When HfNbO4 (space group P-4m2) (-1% biaxial strain in the (001) plane) is calculated with PBE, the lattice constant a is 3.542 Å, the lattice constant c is 5.173 Å, the density is 8.580 g/cm³, the mean distance to the nearest neighbour is 2.042 Å, the shortest distance from O to its first shell of neighbours is 2.032 Å and the longest distance from O to its first shell of neighbours is 2.051 Å.